| formula | symmetry | system | functional | remark | result |
|---|---|---|---|---|---|
| bare Ru(0001) | - | reaction C6H13S* → C6H12 + SH* at a full inhibitor layer of hexanethiol (bound by HexSH → C6H13S* + ½ H2; 5.7 per nm²), 1.57 nm² cell | rev-vdW-DF2//r2SCAN+rVV10 | r2SCAN+rVV10 missed its lab check on layers' densities and losses | reaction energy ΔE, products in the adsorbed state 1.32 eV |
| amorphous SiO₂ with 4.1 OH groups/nm² | - | W atom (in F4W; bonded to 4 F, and to 2 O of the surface) of the adsorbed product of the step O-H* + O-WF5* → (O)2WF4* + HF (earlier: WF6 binds at O-H and loses F as HF), coverage 0.69 per nm² | r2SCAN ΔSCF on r2SCAN+rVV10 geometries | its lab check passed, but had no case like this; one small patch, and a learned potential made the glass; the surface is metastable, as it has a lower form; its calibration, in a metal, may not carry over; the product may have lower forms; less sure, as electrons probably drifted into a level that the hole pulls down; functionals disagree widely; less sure for a transition metal in a compound | W 4f7/2 core-electron binding energy (CEBE) from the adsorbate-free substrate's vacuum level on a scale anchored to one measured line 43.52 eV |
| amorphous InGaZnO4 of low density (5.24 g/cm³) | - | O atom (of a hydroxyl; neighbours Ga at 1.86 Å (which has 4 O), Ga at 1.93 Å (4 O); H at 0.997 Å; 1.0 Å from the defect) at interstitial H (charge +1; as a hydroxyl; nearest metals Ga at 2.4 Å, Ga at 2.5 Å, Zn at 2.9 Å, Zn at 3.1 Å and Ga at 3.2 Å) | LAK on r2SCAN geometries | such values missed their lab check; a learned potential made the glass | ¹⁷O quadrupole coupling constant (C_Q) 7.20 MHz; η (EFG) 0.51 |
| diamond cubic silicon | Fd3̄m | Ga on a lattice site neighboring a lattice vacancy, charge 0, spin 1/2, about Cs symmetry, nucleus: Si with 4 Si at 2.35 to 2.37 Å, 5.95 Å from the atom with the most spin, mean of 2 alike | r2SCAN on HSE06 geometries | - | spin density integrated over the atom's Voronoi cell 0.024 electrons |